Calculated properties

Q: What does DFT (r2SCAN) give for a hydrogen interstitial defect (H_i) in Gd2Si2O7 in P2_1/c, monoclinic?
A: The volume that one added H atom takes up is 5.4 Å³ and the change of the cell's net moment with one H atom added is 0.11 μB.

Task: estimate the r2SCAN+U result for a hydrogen interstitial defect (H_i) in La18Ni12O41 in Cm, monoclinic.
Answer: volume that one added H atom takes up 7.4 Å³ and change of the cell's net moment with one H atom added 0.05 μB

Task: estimate the DFT (r2SCAN) result for interstitial H in Zr7O8N4 in P1.
Answer: volume that one added H atom takes up 3.0 Å³ and change of the cell's net moment with one H atom added 0.00 μB

Q: What does r2SCAN+rVV10 give for interstitial H in Cd2ZnTe2Se in Cmc21?
A: The volume that one added H atom takes up is 21.5 Å³ and the change of the cell's net moment with one H atom added is 0.00 μB.

Task: estimate the r2SCAN+rVV10 result for a hydrogen interstitial defect (H_i) in In2AsP in P-4m2, tetragonal.
Answer: volume that one added H atom takes up 10.7 Å³ and change of the cell's net moment with one H atom added 0.93 μB

Q: What does r2SCAN+rVV10 give for a hydrogen interstitial defect (H_i) in Hg4BeSe5 in I-4, tetragonal?
A: The volume that one added H atom takes up is 19.3 Å³ and the change of the cell's net moment with one H atom added is 0.00 μB.

Q: What does r2SCAN+rVV10 give for a hydrogen interstitial defect (H_i) in Cd3Se2S in Cc, monoclinic?
A: The volume that one added H atom takes up is 24.2 Å³ and the change of the cell's net moment with one H atom added is 0.00 μB.